Simulation summary

At the SOGGA level, the (110) surface of tetragonal PbCa [P4/mmm] (slab thickness = 20.1 Å) shows an electronic DOS in a window of about ±0.2 eV centered on the Fermi energy of 0.498 states/eV per atom.
According to r2SCAN+SOC, tetragonal AuWTa [P4/nmm] has an electronic DOS in a window of about ±0.2 eV centered on the Fermi energy of 0.634 states/eV per atom.